First-principles data

At the Meep, on r²SCAN with the gap of HSE06 level, ReIn6O12 (R-3, #148) shows a wire-grid polarisation extinction ratio for 248 nm light of 20.4 dB and a WGP transmittance at 248 nm of 48 %.